Computed values

* the gas-phase dissociative electron attachment e⁻ + 1-C4H8 → C2H5⁻ + C2H3, parent molecule: 1-butene: PBE0-D3(BJ)//ωB97X-D3(BJ) (remark: not checked against measurements) thermochemical threshold Eth(0 K) 4.51 eV
* a-SiO2 with an OH site density of 4.1 sites/nm², reaction [C6H4N3]* + HfCp(NMe2)3 → NMe2* + [C6H4N3]Hf(C5H5)(NMe2)2 (HfCp(NMe2)3 = (cyclopentadienyl)tris(dimethylamido)hafnium) at a full inhibitor layer of benzotriazole (bound by benzotriazole + OH* → C6H4N3* + H2O; 2.1 per nm²), A = 1.45 nm², P = 10 Pa: transition-state theory on r2SCAN+rVV10 (remark: not checked against measurements; an unconfirmed saddle; one patch of a glass that a learned potential made; the separated products may be too high; the slab has a lower form; with estimated vibrations) log10 of the net turnover frequency in s⁻¹ at 150 °C, neglecting competing reactions -8.9, log10 of the net turnover frequency in s⁻¹ at 250 °C, neglecting competing reactions -8.2, log10 of the net turnover frequency in s⁻¹ at 350 °C, neglecting competing reactions -7.7
* reduced-density amorphous InGaZnO4 (ρ = 5.24 g cm⁻³), sample 7, generated by quenching, no defect introduced: HSE06 ΔSCF on r2SCAN geometries (remark: such values missed their lab check; a learned potential made the glass) change in the mean O 1s − In 3d binding energy difference relative to crystalline In2O3 0.28 eV, change in the site-averaged binding-energy spacing ΔEB(O 1s − Ga 2p) on going from crystalline β-Ga2O3 to the sample -0.13 eV, change in the mean O 1s − Zn 2p binding energy difference relative to crystalline ZnO -0.10 eV
* bare W(110), reaction Hf(NMe2)4 → C8H23HfN4* + H* (by C-H scission; Hf(NMe2)4 = tetrakis(dimethylamido)hafnium) at a full inhibitor layer of butanoic acid (bound by nPrCOOH → C4H7O* + O* + ½ H2; 4.0 per nm²), less one molecule per cell,, 1.48 nm² cell: rev-vdW-DF2//r2SCAN+rVV10 (remark: not checked against measurements) apparent activation energy relative to the separated reactants -0.62 eV, activation barrier relative to the adsorbed state 0.47 eV, ΔETS, inhibited minus uninhibited surface, each at its best site 2.42 eV, reaction energy to the adsorbed products, relative to the separated reactants -1.19 eV
* the gas-phase dissociative ionization e⁻ + BH2(OH2) → BH2 + H2O⁺ + 2 e⁻: CCSD(T)//ωB97X-D3(BJ) (remark: not checked against measurements; the neutral has a lower form) thermochemical threshold Eth(0 K) 13.08 eV
* hydroxyl-terminated monoclinic-phase HfO2(-111) carrying 2.3 singly coordinated and 2.3 bridging OH groups per nm², after 1.5 OH groups per nm² were each replaced by one Br, periodic surface cell, 1.31 nm² in area: r2SCAN+rVV10 valence band edge of the top half of the slab, referenced to the vacuum level -6.81 eV, vacuum-referenced CBM projected on the upper half of the slab -2.31 eV
* missing O atom near the interface of amorphous SiO2 with amorphous InGaZnO4, 0.3 Å into the amorphous SiO2 from interface 1, total charge 0, reaction: the O vacancy + H2 → 2 H on its cations: r2SCAN+rVV10 (remark: one path at one site in one model; may include a change elsewhere in the stack; not checked against measurements) Ea,fwd 1.34 eV, barrier height for the reverse reaction 2.21 eV, total-energy change from initial to final state -0.87 eV
* single hydrogen atom on the (100) face of copper: transition-state theory on r2SCAN+rVV10 (remark: this method missed its lab check on barriers; only a scale, as the barrier is under 3 kT) jump rate per path along the easiest diffusion direction at 250 °C 1.8e+11 s⁻¹, jump rate per path along the easiest diffusion direction at 400 °C 4e+11 s⁻¹
* reaction SiFClI(g) + e⁻ → SiClI⁺(g) + F⁻(g) + e⁻: r2SCAN-D4//ωB97X-D3(BJ) (remark: not checked against measurements) thermochemical threshold Eth(0 K) 10.47 eV
* splitting of chemisorbed CH3CH2CH2C into adsorbed CH3CH2CHC and a hydrogen adatom on Al-terminated RuAl(100): rev-vdW-DF2 (remark: this method missed its lab check) ETS − EIS, with the adsorbed reactant as initial state 0.56 eV
* the gas-phase dissociative ionization e⁻ + GeCl2(thf) → GeCl(thf)⁺ + Cl + 2 e⁻, thf: tetrahydrofuran: B2GP-PLYP-D3(BJ)//ωB97X-D3(BJ) (remark: not checked against measurements) thermochemical threshold Eth(0 K) 9.96 eV
* Hf in place of one Si atom 0.6 Å below the Si-terminated C54-TiSi2(111) surface, axes a < b < c: RPBE on rescaled rev-vdW-DF2 geometries (remark: the same calculation in rev-vdW-DF2 missed its lab check on pure metals; the clean surface is partly reconstructed) energy to replace one silicon atom with hafnium using the elemental solids as reservoirs 1.55 eV, segregation energy E_seg with respect to the same type of site at a depth of 4.4 Å (negative if this site is favoured) 0.33 eV